DFT results

DFT (r2SCAN) gives Tm2Zr5Nb (Amm2) (remark: 4f moments left out) a magnetic moment of 0.00 μB/atom. hybrid DFT (HSE06) predicts that CdGa3(CN2)N3 (P3m1) has a magnetic moment of 0.00 μB/atom. DFT (r2SCAN) predicts that LiCuF4 (P21/c) has a magnetic moment of 0.00 μB/atom. r²SCAN+U predicts that Ag2O3Ti (C2/c) has a magnetic moment of 0.00 μB/atom.